Simulation summary

At the PBEsol level, Zr$_6$PtZn (space group No. 200) shows a K$_0$ of 122 GPa.
At the r²SCAN+SOC level, Ti$_3$WZn$_2$ (space group No. 123) shows an E$_f$ of -0.17 eV atom⁻¹.
According to r²SCAN+SOC, AgLu$_2$AsSe$_2$ (space group No. 119) has a calculated electronic band gap of 1.55 eV.
At the PET-OMat-S+D3(BJ) (machine-learned potential) level, CdSiS$_3$ (space group No. 148) (at the lattice parameters of ZnSiS$_3$) (remark: without LO-TO splitting) shows an ω$_{max}$(Γ) of 487 1/cm.